First-principles data

We ran PBEsol+DMFT on zinc replacing iron (Zn$_{\mathrm{Fe}}$) in Fe$_{4}$BaSb$_{12}$ (Im$\bar{3}$) (substituted fraction x = 1/8) and found that its max. long-lived d moment (PM state) is 0.197 μB and its largest instantaneous d-electron local moment is 1.658 μB.
We ran PBEsol+DMFT on the (0001) surface plane of CoMgO$_{3}$ (R$\bar{3}$) (9.0 Å thick) and found that its max. long-lived d moment (PM state) is 0.980 μB and its largest instantaneous d-electron local moment is 1.565 μB.
We ran PBEsol+DMFT on Ni$_{2}$Co$_{2}$Pt$_{3}$FePd$_{2}$ (I4mm) and found that its max. long-lived d moment (PM state) is 2.607 μB and its largest instantaneous d-electron local moment is 2.832 μB.
When Sn$_{8}$Ni$_{3}$Mn (P422) is calculated with PBEsol+DMFT, the max. long-lived d moment (PM state) is 2.949 μB and the largest instantaneous d-electron local moment is 3.227 μB.
We ran PBEsol+DMFT on neutral interstitial oxygen (O$_{\mathrm{i}}$) in MnZnAsO (P4/nmm) (supercell size: 32 atoms) and found that its max. long-lived d moment (PM state) is 4.640 μB and its largest instantaneous d-electron local moment is 4.678 μB.
When the (110) surface plane of GaMn$_{2}$W (P4/mmm) (8.4 Å thick) is calculated with PBEsol+DMFT, the max. long-lived d moment (PM state) is 1.661 μB, the largest instantaneous d-electron local moment is 2.529 μB and the mass enhancement factor is 2.561.
When Au$_{2}$Al$_{10}$Mn (C2/m) (long dopant–dopant distance) is calculated with PBEsol+DMFT (remark: doubtful: the result may owe much to the strain of another method's geometry), the max. long-lived d moment (PM state) is 1.250 μB and the largest instantaneous d-electron local moment is 2.251 μB.
We ran PBEsol+DMFT on Cu$_{5}$FeAg$_{10}$ (P4mm) (middle impurity pair) and found that its max. long-lived d moment (PM state) is 2.532 μB and its largest instantaneous d-electron local moment is 2.680 μB.